{"compound": "RbKHgCl4", "space_group": "P21/m, #11", "method": "r2SCAN+rVV10", "electron band mass [m0]": 0.70}
{"compound": "LuICl2", "space_group": "C2/m, #12", "method": "r2SCAN+rVV10", "electron band mass [m0]": 0.88}
{"compound": "Rb3CuPd2F9", "space_group": "C2/m, #12", "method": "DFT (r2SCAN)", "electron band mass [m0]": 3.10}
{"compound": "CsCmS4", "space_group": "P4/nbm, #125", "method": "r2SCAN+rVV10", "electron band mass [m0]": 0.73}
{"compound": "CaCoGe2O6", "space_group": "C2/c, #15", "method": "r2SCAN+U", "electron band mass [m0]": 0.40}
{"compound": "MgP4O11", "space_group": "Cmce, #64", "method": "DFT (r2SCAN)", "electron band mass [m0]": 0.57}
{"compound": "C26H48N2O4", "space_group": "P-1, #2", "method": "r2SCAN+rVV10", "electron band mass [m0]": 8.30}
{"compound": "BaP2O6", "space_group": "P212121, #19", "method": "DFT (r2SCAN)", "electron band mass [m0]": 0.50}
{"compound": "Sc2CrNpO8", "space_group": "Cmmm, #65", "method": "DFT (r2SCAN)", "electron band mass [m0]": 17.00}
{"compound": "MnOs2O8", "space_group": "P-1, #2", "method": "r2SCAN+rVV10", "electron band mass [m0]": 1.30}
{"compound": "TlNbV2O8", "space_group": "Pnma", "method": "DFT (r2SCAN)", "electron band mass [m0]": 2.50}
{"compound": "Na2RuO4", "space_group": "P21/c", "method": "DFT (r2SCAN)", "electron band mass [m0]": 4.10}
{"compound": "KCoNpN3", "space_group": "P-1, #2", "method": "DFT (r2SCAN)", "electron band mass [m0]": 1.20}
{"compound": "YAgW2O8", "space_group": "P1, #1", "method": "DFT (r2SCAN)", "electron band mass [m0]": 1.90}
{"compound": "Sc3SbO7", "space_group": "Cmcm, #63", "method": "DFT (r2SCAN)", "electron band mass [m0]": 1.70}
{"compound": "InGeF5", "space_group": "C2/m, #12", "method": "r2SCAN+rVV10", "electron band mass [m0]": 0.79}
{"compound": "Ba2InRuO6", "space_group": "Fm-3m", "method": "DFT (r2SCAN)", "electron band mass [m0]": 2.80}
{"compound": "NH3", "space_group": "P213", "method": "r2SCAN+rVV10", "electron band mass [m0]": 0.51}
{"compound": "C2H8N4O6Zn", "space_group": "P-1, #2", "method": "r2SCAN+rVV10", "electron band mass [m0]": 13.00}
{"compound": "C16H16ClNO4", "space_group": "Cc, #9", "method": "r2SCAN+rVV10", "electron band mass [m0]": 13.00}
{"compound": "Ba2LaBiO6", "space_group": "P21/c, #14", "method": "DFT (r2SCAN)", "electron band mass [m0]": 0.53}
{"compound": "Cs2AgVCl6", "space_group": "C2/m, #12", "method": "r2SCAN+U+rVV10", "electron band mass [m0]": 29.00}
{"compound": "SnS2", "space_group": "Fd-3m", "method": "DFT (r2SCAN)", "electron band mass [m0]": 0.44}
{"compound": "C10H10Cl2N2", "space_group": "C2/c, #15", "method": "r2SCAN+rVV10", "electron band mass [m0]": 8.40}